[DFT-r2SCAN] Li2CdSiSeS2Te (P1): mean distance from S to its 4 nearest neighbours = 2.400 Å
[TASK] CrCdGaF6 (P312): hole mass (harmonic mean over directions) = 2.792 m_e, largest spin moment on one atom = 3.024 μB
[DFT (LDA)] CdPbBi2 (I-42d): volume = 37.0 Å³ per atom
[rVV10] Si3GeS8 (P1): formation energy = -0.67 eV per atom